First-principles data

1. HfO2:Zr (Pca2₁, Zr on 50% of cation sites), zero external stress, random alloy modelled by one Hf16Zr16O64 SQS: PBEsol direction-averaged clamped-strain static permittivity 24.2, low-frequency dielectric constant along [100], the long axis, at constant strain 21.3, clamped static relative permittivity along b 26.8, κ along the polar axis c (static, fixed strain) 24.6
2. loss of one H atom from adsorbed CH3CH2CH2N(CH3)CH3 to the Ni/Si-terminated NiSi(111) surface, leaving CH3CHCH2N(CH3)CH3* and H*: rev-vdW-DF2 (remark: this method missed its lab check) transition-state energy relative to the adsorbed reactant 1.25 eV, transition-state energy relative to the gas-phase reactant -0.20 eV
3. amorphous oxide with a metal composition of In:Ga:Zn = 1:3:6, O atom (neighbours Zn at 1.96 Å (which has 4 O), In at 2.05 Å (5 O), Zn at 2.09 Å (5 O), Zn at 2.27 Å (4 O); 2.55 Å from the defect) at interstitial H (charge -1; as H on metal; nearest metals Zn at 1.6 Å, Zn at 1.7 Å, Ga at 2.3 Å, Zn at 2.8 Å and In at 3.1 Å): HSE06 ΔSCF on r2SCAN geometries (remark: not checked against measurements; a learned potential made the glass; usually not the lowest form at this charge; without the cell's charged background, about 0.2 eV higher per unit of positive charge) O 1s BE shift vs. mean O BE of the defect-free film -0.31 eV
4. In2RuLi (Fm-3m), relaxed using the r2SCAN functional: LAK average Fermi velocity 7.51 ×10⁵ m/s
5. α-quartz SiO2(0001) with a surface F density of 9.7 nm⁻², etch step (*O)SiF3 + HF(g) + H2O(g) → *OH + H2O(g) + SiF4(g) (HF breaking the last Si-O back bond, with H2O as the proton's relay; once the site has reacted with 1 HF), 1.44 nm² surface cell: HSE06-D3(BJ)//r2SCAN+rVV10 with a CCSD(T) cluster correction (remark: r2SCAN+rVV10 missed its lab check on barriers; a higher saddle may lie on the way; the saddle covers only a later part of the step) intrinsic activation barrier (referenced to the adsorbed reactants) 1.15 eV, ΔETS vs. isolated reactants 0.51 eV, overall activation energy (maximum energy rise from any state to any later state, desorption included) 1.15 eV
6. N2O adsorbed on Si(100)-(2×1), with one OH and one H on each dimer, and every OH on the same side of the row, coverage 0.85 per nm², reacted: split into N2 (unbound) and O (on Si), 1 N-O bond opened: rev-vdW-DF2//r2SCAN+rVV10 (remark: not checked against measurements; other products may be lower) ΔE_ads, reactive, from the gas phase (exothermic < 0) -4.60 eV
7. Al2Ti5C3 (R-3m), relaxed using the r2SCAN functional: HSE06 + Boltzmann transport with a constant mean free path (remark: the same calculation in r2SCAN missed its lab check; so anisotropic that a polycrystal's value can lie far from the mean) Hall carrier density at 295 K from the absolute value of the average Hall coefficient 3.02 ×10²² cm⁻³, Hall mobility per nanometre of carrier mean free path (T = 295 K) 1.08 cm²/Vs
8. the gas-phase reaction BF3(NH3) → BF3 + NH3: a collision-limit estimate on ωB97M(2)//PBE0-D3(BJ) (remark: not checked against measurements) log10 of an upper bound on the high-pressure rate constant in s⁻¹ at 200 °C 8.4, log10 of an upper bound on the high-pressure rate constant in s⁻¹ at 300 °C 9.9, log10 of an upper bound on the high-pressure rate constant in s⁻¹ at 400 °C 11.0